DFT results

Ti substituting for Al at the Σ5 (310)[001] symmetric tilt grain boundary in θ-CuAl2, segregant areal density 1.1 nm^-2 / r²SCAN (remark: may include another fault beside the boundary) / nearest-neighbor Ti-Al distance (shortest): 2.71 angstrom / nearest-neighbor Ti-Cu distance (shortest): 2.93 angstrom / Bader charge of the Ti solute: 1.09 e / GB expansion along the plane normal, referenced to the clean GB: -0.02 angstrom